{"formula": "clean Si(100)-p(2×2) with buckled dimers", "case": "surface Si atom (bonded to H and 3 Si; 0.2 Å below the adsorbate-free surface's top heavy atom) beside reacted HBr (split into Br (on Si) and H (on Si)), coverage 0.85 per nm²", "xc": "PBEsol ΔSCF on r2SCAN+rVV10 geometries", "remark": "its lab check passed, but had no case like this; other products may be lower", "core-level Si 2p3/2 binding energy (from the vacuum level of the adsorbate-free surface, calibrated to one measured line) [eV]": 104.63, "core-level Si 2p3/2 binding-energy shift (relative to the substrate's own line) [eV]": 0.29}